formula, space group, case, method, remark, result
CoFe, P-6m2, "(11-20) surface, 6.2 Å film", DFT-PBE, doubtful, average nearest-neighbor distance 2.348 Å; vertical distance between the film's topmost and bottommost nuclei 4.726 Å; shortest nearest-neighbor distance 2.313 Å
Mg3ZnO4, P4/mmm, "(110) surface, 8.5 Å film", DFT-PBEsol, -, average nearest-neighbor distance 2.097 Å; vertical distance between the film's topmost and bottommost nuclei 6.502 Å; shortest nearest-neighbor distance 2.078 Å
NbNO (100), No. 109, 3.9 Å film, DFT-PBEsol, -, average nearest-neighbor distance 1.924 Å; vertical distance between the film's topmost and bottommost nuclei 3.557 Å; shortest nearest-neighbor distance 1.846 Å
FeMoSi₂, -, "slab cut parallel to the (001) plane, about 9 Å thick (on the ordered crystal's own axes), with Ta for the outermost Mo", DFT-PBEsol, -, average nearest-neighbor distance 2.339 Å; vertical distance between the top and bottom atoms 7.982 Å; minimum distance d_min from a substitution site to any atom in the rest of the slab 2.445 Å
LuCuS₂ (112̄0), No. 156, 5.7 Å film, DFT-PBEsol, -, average nearest-neighbor distance 2.317 Å; vertical distance between the film's topmost and bottommost nuclei 4.102 Å; shortest nearest-neighbor distance 2.198 Å
In₆Se₅S, No. 8, "2D slab, 2 layers", PBE+D3(BJ), -, average nearest-neighbor distance 2.621 Å; vertical distance between the top and bottom atoms 13.72 Å; mean interlayer distance 8.296 Å
Ti₃O₅ (001), No. 63, 9.7 Å film, DFT (LDA), -, average nearest-neighbor distance 1.873 Å; vertical distance between the film's topmost and bottommost nuclei 8.493 Å; shortest nearest-neighbor distance 1.755 Å
t-ZrO₂ (100), -, 5.4 Å film, DFT-r2SCAN, -, average nearest-neighbor distance 2.063 Å; vertical distance between the film's topmost and bottommost nuclei 3.863 Å; shortest nearest-neighbor distance 2.041 Å
WMoAs₂I₂, No. 6, "2D slab, 2 layers", PBE+D3(BJ), -, average nearest-neighbor distance 2.642 Å; vertical distance between the top and bottom atoms 23.25 Å; mean interlayer distance 12.88 Å
PdPtTe₂ (001), No. 12, 20.3 Å film, DFT-PBE, -, average nearest-neighbor distance 2.602 Å; vertical distance between the film's topmost and bottommost nuclei 20.96 Å; shortest nearest-neighbor distance 2.558 Å
FeNiB₂ (100), No. 31, 9.2 Å film, DFT-PBEsol, doubtful, average nearest-neighbor distance 1.933 Å; vertical distance between the film's topmost and bottommost nuclei 7.710 Å; shortest nearest-neighbor distance 1.797 Å
GaAl₂P₃ (010), No. 44, 5.8 Å film, DFT-PBEsol, -, average nearest-neighbor distance 2.342 Å; vertical distance between the film's topmost and bottommost nuclei 4.266 Å; shortest nearest-neighbor distance 2.324 Å